Calculated properties

DD-RSH-CAM run on tungstia (P21/c, No. 14), Be-on-W substitution (remark: this charge state isn't settled) finished: distance from the Be atom to its nearest neighbour, O (charge -4) = 1.54 Å, displacement of the Be atom from the lattice site (charge -4) = 0.88 Å